First-principles data

Compound; Symmetry; Method; Result
K2HgS2; Pbcm; HSE; "theoretical smallest direct gap 3.20 eV; theoretical Eg (with SOC) 3.21 eV; theoretical lowest direct energy gap with spin–orbit effects 3.21 eV"
PbNpZrO6; P-31c; r²SCAN; "effective mass of holes in the a–b plane 5.3 mₑ; effective hole mass along the crystallographic c axis 1.6 mₑ"
Cs2ZnNp2S6; C2/m; r²SCAN+rVV10; magnitude of the Np spin magnetic moment with spin-orbit coupling 2.76 μ_B
ordered Cs0.25K0.75Br; Cmmm; HSE; "theoretical smallest direct gap 5.51 eV; theoretical Eg (with SOC) 5.35 eV; theoretical lowest direct energy gap with spin–orbit effects 5.35 eV"
TiPt6Al; P4/mmm; r²SCAN; "second-order elastic constant C11 359 GPa; second-order elastic constant C12 197 GPa; second-order elastic constant C13 200 GPa; second-order elastic constant C33 357 GPa; second-order elastic constant C44 122 GPa; second-order elastic constant C66 126 GPa"
Cs3CaMg2Cl9; P-3m1; r²SCAN+rVV10; formation energy per atom -2.46 eV atom⁻¹
Rb2Sn(IO3)6; R-3; r²SCAN; "main component Vzz of the EFG tensor at I -57.1 ×10²¹ V/m²; η of the EFG at I 0.39; modulus of the iodine nuclear quadrupole coupling e²Qq/h 951 MHz; highest ν_NQR(I) 277 MHz"
ordered Sr2Ge0.5Si0.5; R-3m; r²SCAN; "electron density-of-states effective mass 1.4 mₑ; electron effective density of states (Nc) at 300 K 4e+19 per cm³; CB1–CB2 separation 1.31 eV; effective mass (holes) 1.7 mₑ; mh* (DOS) 5.5 mₑ; NV (300 K) 3.2e+20 per cm³"
CaNiAl4; Cmcm; r²SCAN; "mean Bader basin volume V_Bader of Ca 13.2 Å³; mean Bader basin volume V_Bader of Ni 28.6 Å³; mean Bader basin volume V_Bader of Al 15.7 Å³"
LiNbO3-type LiReO3; -; r²SCAN; "relative change in magnetic moment per unit volumetric strain, (dM/M)/(dV/V) 0.71; inverse volume compressibility 155 GPa"
Rb2EuGaSi4O12; C2/c; r²SCAN; "mean Bader basin volume V_Bader of Rb 27.0 Å³; mean Bader basin volume V_Bader of Eu 15.4 Å³; mean Bader basin volume V_Bader of Ga 8.6 Å³; mean Bader basin volume V_Bader of Si 2.8 Å³; mean Bader basin volume V_Bader of O 17.6 Å³"
Na3Y3PdO8; R-3m; r²SCAN; energy offset between the first and second valence bands 0.01 eV